Q: What does PBEsol on HSE06 geometries give for a S–W defect pair (SO–WHf) in monoclinic hafnia (space group No. 14) (charge -1, spin 3/2, on the O site with 3 Hf at a mean 2.08 Å, about C1 symmetry, nucleus: Hf with 7 O at 2.05 to 2.31 Å, 3.13 Å from the atom with the most spin)?
A: The net spin on the atom (in its Voronoi cell) is 0.014 electrons.